## Al4Pd2MgSc (Amm2, No. 38)
r2SCAN results
bare Drude plasma energy: 4.67 eV
minimum unscreened plasma energy over polarizations: 4.20 eV
energy of the lowest plasmon mode: 15.12 eV
−ε′/ε″ (633 nm): 0.11
solar absorptance αs (opaque): 37 %
daylight transmission at 10 nm thickness: 24 %

## SnTiCu2 (P4/mmm, No. 123)
r2SCAN results
bare Drude plasma energy: 2.86 eV
minimum unscreened plasma energy over polarizations: 2.79 eV
energy of the lowest plasmon mode: 15.25 eV
solar absorptance αs (opaque): 47 %
daylight transmission at 10 nm thickness: 35 %
width of the hyperbolic frequency range: 0.00 eV